DFT results

Be<sub>2</sub>Zn<sub>3</sub>S<sub>2</sub>Se<sub>3</sub> in R3m
functional: PET-OMAD-S (machine-learned potential)
bulk modulus: 72 GPa

MgGaAlS<sub>3</sub>Te in P1
functional: PBEsol
bulk modulus: 38 GPa

TiVMoSnS8 in P2/m
functional: rVV10
bulk modulus: 42 GPa

lithium barium antimonide (LiBaSb) in P-6m2
functional: PBEsol
bulk modulus: 32 GPa

Pd-In compound Pd<sub>7</sub>In in Fm-3m
functional: PBEsol
bulk modulus: 189 GPa

Pd-Au-In compound PdAu<sub>2</sub>In in P4/mmm
functional: PBEsol
bulk modulus: 156 GPa

Al<sub>4</sub>PAs<sub>3</sub> in Pm
functional: r2SCAN
bulk modulus: 80 GPa

TaIrRhZn in I-4m2
functional: SevenNet-l3i5 (machine-learned potential)
bulk modulus: 229 GPa

Ti-Ni-Ag compound Ti<sub>3</sub>Ni<sub>2</sub>Ag<sub>3</sub> in P-62m
functional: PBEsol
bulk modulus: 145 GPa

PbSnSSe in P2/m
functional: PBEsol
bulk modulus: 57 GPa

Zn<sub>4</sub>Se<sub>2</sub>STe in Cm
functional: PBEsol
bulk modulus: 62 GPa

In5As2Sb3 in R-3m
functional: PBEsol
bulk modulus: 61 GPa

Sc-Rh-Zn compound Sc<sub>2</sub>RhZn<sub>3</sub> in R-3m
functional: PBEsol
bulk modulus: 118 GPa

Ca3Se2Te in P-3m1
functional: HSE06
bulk modulus: 47 GPa

CaCu2Zn2B in P4/mmm
functional: PET-OMat-S (machine-learned potential)
bulk modulus: 86 GPa

Ca-Pd-Ga-Sn compound CaPdGa<sub>2</sub>Sn in I4mm
functional: HSE06
bulk modulus: 71 GPa